At the RPBE//rev-vdW-DF2 level, an adlayer of NH on Si/Ti-terminated Ti5Si3(0001) (1.44 nm² cell) (remark: not checked against measurements; the surface itself rearranges; its magnetic state may differ from rev-vdW-DF2's; the program warned about an electronic state) shows an average formation energy per adsorbate at a coverage of 12.5 nm⁻², relative to gas-phase NH$_3$ and H$_2$ of -0.09 eV and an average formation energy per adsorbate at a coverage of 14.6 nm⁻², relative to gas-phase NH$_3$ and H$_2$ of 0.00 eV.